orthorhombic CuGeO3 in Pmma, P substituting for O (3-fold site), 1 in 24 | r²SCAN+D3(BJ) (remark: not the ground state) | a 8.564 Å | lattice parameter b 2.951 Å | c-axis lattice parameter 4.858 Å | ⟨d⟩ from the doped site to its 3 NNs 2.199 Å | ΔV/V (per-atom volumes) 4.533 %
Sr2FeO3 in Immm, neutral Kr interstitial, 30-atom cell | B3LYP | maximum spin magnetic moment on a single atom 3.454 μ_B
CsIF in I4/mmm | PBEsol+D3 | stiffness matrix element C13 13.88 GPa | stiffness matrix element C33 65.08 GPa | stiffness matrix element C44 2.22 GPa | Poisson's ratio νH in the Hill approximation 0.359 | longitudinal sound velocity vl (polycrystalline) 2.448 km/s | S-wave velocity of the polycrystalline material 1.149 km/s
Cr2ZrS4 in C2/m | DFT-PBEsol | compression modulus 92 GPa
W2MoN3 in P-6m2, C substituting for N (C_N) (next to 6 W), 1 in 12 | MACE-MPA-0 (machine-learned potential) | energy of substitution 0.58 eV
(101)-oriented rutile-type IrO2 surface, 12.9 Å film | hybrid DFT (HSE06) | vacuum work function 5.45 eV
TiMo2 in P-3m1 | DFT (r2SCAN) | theoretical band gap Eg 0.00 eV
HgZn2SSe2 in I-4m2, (100) surface, 8.0 Å film | hybrid DFT (HSE06) | electron affinity (EA) 4.00 eV
Hf4SSe6Te in P3m1, neutral Se monovacancy (V_Se) (site 1 of 6), 36-atom cell | HSE06+D3(BJ) | electronic density of states near the Fermi level (within about 0.4 eV) 0.253 states/eV per atom
(10-11)-oriented Mg6PtAg2 surface in P-3m1, 14.7 Å film | HSE12s | electronic density of states near the Fermi level (within about 0.2 eV) 0.355 states/eV per atom
ScPtGaAl, thin (110)-oriented layer, about 12 Å thick (on the ordered crystal's own axes), with Lu for the outermost Sc | hybrid DFT (HSE06) | theoretical band gap Eg 0.00 eV
Ba4SrIn6 in P-6m2, neutral N interstitial (N_i), 33-atom cell | r²SCAN+rVV10 | electronic density of states near the Fermi level (within about 0.4 eV) 0.596 states/eV per atom